Computed values

Task: estimate the r²SCAN result for O vacancy with added H near the amorphous HfO2/amorphous In3GaZn2O8 interface (z = 2.0 Å into amorphous HfO2, with z = 0 at interface 1) (remark: one site in one model; shallow levels aren't counted; the passivant doesn't stay bonded at the defect; its depth differs with its charge).
Answer: stable charge q between the valence and conduction band edges of a-In3GaZn2O8 3 e

Q: What does r²SCAN give for near-interfacial H_i defect in an a-Al2O3/a-In3GaZn2O8 stack (6.8 Å inside a-In3GaZn2O8 from interface 2, coordinated by 1 O (q = +1) or by 1 In and 1 Zn (q = -1)) (remark: one site in one model; shallow levels aren't counted)?
A: The stable charge q between the valence and conduction band edges of a-In3GaZn2O8 is 1 e.